Simulation summary

Mo3Si on a Si(111) substrate, with F segregation was studied in r2SCAN with HSE06 band edges (remark: this method failed its lab check), where its n-SBH equals 0.57 eV and its p-SBH equals 0.55 eV.

Cu(001)/LiCl(110) was studied in r2SCAN+rVV10 (remark: this method failed a lab check: a work of adhesion's change between two substrates), where its work of separation W_sep equals 0.58 J/m^2, its adhesion work (no more than twice the surface energy of the metal) equals 0.58 J/m^2 and its Young's contact angle equals 135 deg.

Within r2SCAN+rVV10, the ZrSiSe(001) [P4/nmm]/La2O2Te(102) [I4/mmm] interface (remark: this method failed a lab check: work of separation) is found to have a work of separation W_sep of 0.39 J/m^2.

Within r2SCAN+rVV10, La(001)/CeO2(111) is found to have an interfacial distance of 1.21 angstrom.

Within r2SCAN with hybrid band edges, amorphous Si0.6Al0.4O0.72N0.72 on GaN (remark: a learned potential made the glass; this method failed a lab check: barrier for electrons) is found to have an electron tunneling barrier of 2.841 eV.

Sb substituting for Si at the SiO2/4H-SiC(0001) interface (1.74 × 10¹⁴ atoms per square centimeter) was studied in HSE06 (remark: an idealized interface; this method failed its lab check), where its E_interface − E_bulk(4H-SiC) of the dopant equals -0.96 eV.

a-HfO2 covered by largely disordered Zr3Pt, with 2 interfacial O atoms per nm² was studied in r2SCAN (remark: a learned potential made the glass; this method failed its lab check), where its effective work function (EWF) equals 3.599 eV.

single-layer Bi2Te3 supported on Au(100) was studied in r2SCAN+rVV10, where its unrelaxed work of separation W_sep equals 0.862 J/m^2, its interlayer distance equals 2.537 angstrom, its work function Φ of the contact equals 5.181 eV and its shift of the vacuum level caused by the 2D overlayer equals -0.686 eV.

the TiTe2(0001) [P-3m1]/GaN(0001)A [P63mc] interface was studied in r2SCAN+rVV10 (remark: this method failed a lab check: work of separation), where its work of separation W_sep equals 0.84 J/m^2.

the MgGeAs2(001) [I-42d]/CuI(100) [F-43m] interface was studied in r2SCAN+rVV10, where its shortest cross-interface distance d_min equals 2.30 angstrom.

monolayer SnSe on W(111) was studied in r2SCAN+rVV10 with HSE06 band edges (remark: the sheet didn't stay whole; this method failed a lab check: a barrier's change between two contacts, against spectra), where its n-SBH equals 0.685 eV and its p-SBH equals 0.86 eV.

Bi2Te2S(0001) [R-3m]/GdVO4(100) [I41/amd] was studied in r2SCAN+rVV10 with HSE06 band edges (remark: 4f levels left out), where its valence-band offset (film minus the substrate) equals 3.15 eV.

the Lu(10-11) [P63/mmc]/Ca3SnO(110) [Pm-3m] interface was studied in r2SCAN+rVV10 (remark: this method failed a lab check: work of separation), where its work of separation W_sep equals 1.03 J/m^2.

Within r2SCAN, Bi in place of Ge or Si at the interface of NiSi0.5Ge0.5(10-1) on Si0.5Ge0.5(111) (1.88×10¹⁴ per cm²) (remark: an idealized interface; this method failed its lab check) is found to have a Schottky barrier height for electrons, φBn of 0.30 eV and a Schottky barrier height to p-type material, φBp of 0.30 eV.

Within r2SCAN+rVV10 with HSE06 band edges, P63/mmc Cr2AlC(0001) on C2/c ZnSiO3(100) (remark: this method failed a lab check: a barrier's change between two metals on one substrate) is found to have an n-SBH of 1.01 eV and a p-SBH of 4.54 eV.

Within HSE06 + spin-orbit coupling, In0.0625Al0.9375As/Al0.625Ga0.375As on GaAs(001) is found to have a conduction-band offset (second layer minus the first layer) of 0.186 eV, a valence-band offset (first layer minus the second layer) of -0.154 eV, a computed band gap of the first layer of 1.923 eV and a computed band gap of the second layer of 1.955 eV.

the Nb(100) [Im-3m]/Lu2Ti2O7(100) [Fd-3m] interface was studied in r2SCAN+rVV10 (remark: this method failed a lab check: work of separation), where its work of separation W_sep equals 1.89 J/m^2.

a-ZrO2 covered by crystalline WZr, with 4.5 interfacial O atoms per nm² was studied in r2SCAN (remark: a learned potential made the glass), where its vacuum work function of the electrode cleaved from the insulator equals 4.266 eV and its unrelaxed work of separation equals 4.217 J/m^2.

the SrHfO3(010) [Pnma]/SrRuO3(010) [Pnma] interface was studied in r2SCAN+rVV10 (remark: this method missed its lab check), where its out-of-plane static εr of the film equals 28.6.

the Co2Si(001) [Pnma]/AlInP2(100) [P-4m2] [zincblende (110)] interface was studied in r2SCAN+rVV10 (remark: this method failed a lab check: work of separation), where its work of separation W_sep equals 2.42 J/m^2.

Within HSE06 + spin-orbit coupling, the Al0.5625Ga0.4375N/AlN heterojunction grown on AlN(0001) is found to have a conduction-band offset (second layer minus the first layer) of 0.736 eV, a computed band gap of the first layer of 4.539 eV and a computed band gap of the second layer of 5.636 eV.

a film of LaMg(110) [Pm-3m] on ScAuSn(110) [F-43m] was studied in r2SCAN+rVV10 with HSE06 band edges (remark: this method failed a lab check: a barrier's change between two metals on one substrate), where its n-SBH equals 0.26 eV and its p-SBH equals -0.10 eV.

Within r2SCAN+rVV10 with HSE06 band edges, a film of Co(100) [Fm-3m] on SrBi2Ta2O9(100) [Cmc21] (remark: this method failed a lab check: a barrier's change between two metals on one substrate) is found to have an n-SBH of 0.93 eV and a p-SBH of 2.81 eV.

the Si3N4(10-10) [P31c]/Li2AgSb(110) [F-43m] interface was studied in r2SCAN+rVV10, where its work of separation W_sep equals 1.54 J/m^2, its shortest film–substrate distance equals 1.91 angstrom and its interface dipole Δ equals 0.96 eV.

the PdCoO2(01-12) [R-3m]/ScSb(100) [Fm-3m] interface was studied in r2SCAN+rVV10, where its work of separation W_sep equals 1.63 J/m^2, its shortest film–substrate distance equals 1.99 angstrom and its contact potential difference equals 0.77 eV.

Within r2SCAN, YRh2 on a c-BN(110) substrate is found to have a specific interfacial energy of 3.63 J/m^2.

Within r2SCAN with hybrid band edges, a-Ba0.6Ti0.4O1.2N0.13/GaN (remark: a learned potential made the glass; this method failed a lab check: barrier for electrons) is found to have an electron tunneling barrier of 1.837 eV.

Within r2SCAN+rVV10, Tl(0001) on W2C(111) (ζ-Fe2N structure) is found to have a work of separation W_sep of 1.90 J/m^2, an adhesion work (no more than twice the surface energy of the metal) of 0.94 J/m^2, a Young's contact angle of 0 deg and an interfacial distance of 1.82 angstrom.

the Ti3Ge(101) [I-4]/InF3(01-12) [R-3c] interface was studied in r2SCAN+rVV10, where its shortest film–substrate distance equals 1.89 angstrom and its interface dipole Δ equals -1.74 eV.

Within r2SCAN, a-HfSiO4 covered by IrMo (remark: a learned potential made the glass; this method failed a lab check: effective work function on HfO₂) is found to have an effective work function (EWF) of 4.467 eV.

the Ba2OTe(001) [P4/nmm]/Bi2Al4O9(001) [Pbam] interface was studied in r2SCAN+rVV10, where its work of separation W_sep equals 0.34 J/m^2, its shortest film–substrate distance equals 2.78 angstrom and its interface dipole Δ equals 0.00 eV.

Within HSE06 + spin-orbit coupling, the ZnSe0.9375Te0.0625/Hg0.1875Zn0.8125S0.75Te0.25 heterojunction grown on GaAs(110) is found to have a conduction-band offset (second layer minus the first layer) of -0.366 eV, a valence-band offset (first layer minus the second layer) of -0.110 eV, a computed band gap of the first layer of 2.186 eV and a computed band gap of the second layer of 1.710 eV.